DFT results

We ran optB88-vdW//rev-vdW-DF2 on Co(iPr-amd)2 adsorbed on Co/Si-terminated CoSi(100) precovered with 20.5 Co per nm² (1.56 nm² cell, iPr-amd: N,N'-diisopropylacetamidinate) (remark: the same calculation in rev-vdW-DF2 missed its lab check on clean surfaces; close to its periodic image, so may depend on the cell's size) and found that its change in adsorption energy from the clean surface (positive if weaker) is -0.65 eV.

When NH₂* on Ru(101̄5) bearing 2.4 pre-adsorbed N,N′-dimethylacetamidinate (Me-amd) ligands per nm² (1.69 nm² cell, Me-amd: N,N'-dimethylacetamidinate) is calculated with r²SCAN+rVV10//rev-vdW-DF2 (remark: the same calculation in rev-vdW-DF2 missed its lab check on clean surfaces; the clean surface's cell may differ in width), the change in adsorption energy from the clean surface (positive if weaker) is 0.47 eV.

When CO-precovered Mo(110) (10.7 CO per nm²) with adsorbed MoO₂F₂ (supercell area of 1.12 nm²) is calculated with optB88-vdW//rev-vdW-DF2 (remark: the same calculation in rev-vdW-DF2 missed its lab check on clean surfaces; it may split as it lands), the change in adsorption energy from the clean surface (positive if weaker) is 1.87 eV.

When Cu(hfac)(cod) adsorbed on Al-terminated θ-CuAl2(001) precovered with 13.7 H per nm² (1.83 nm² cell, cod: 1,5-cyclooctadiene, hfac: hexafluoroacetylacetonate) is calculated with r²SCAN+rVV10//rev-vdW-DF2 (remark: the same calculation in rev-vdW-DF2 missed its lab check on clean surfaces; the surface itself rearranges; the layer rearranges into a higher form than its reference, and a lower one may exist; an adsorbed state may be short-lived; it may split as it lands; a bond is so stretched that an adsorbate may be little more than its pieces; may include a further rebuilding of the surface; it binds differently on the clean surface), the change in adsorption energy from the clean surface (positive if weaker) is -0.22 eV.

When SiH2Cl adsorbed on Si-terminated CoSi2(111) precovered with 1.3 iPr-amd per nm² (1.49 nm² cell, iPr-amd: N,N'-diisopropylacetamidinate) is calculated with rev-vdW-DF2 (remark: this method missed its lab check on clean surfaces; the clean surface's cell may differ in width), the change in adsorption energy from the clean surface (positive if weaker) is 0.00 eV.

We ran rev-vdW-DF2 on O₂ adsorbed on the (111) surface of rhodium precovered with 1.3 hfac per nm² (1.57 nm² cell, hfac: hexafluoroacetylacetonate) (remark: this method missed its lab check on clean surfaces; an adsorbed state may be short-lived; the clean surface's cell may differ in width) and found that its change in adsorption energy from the clean surface (positive if weaker) is -0.01 eV.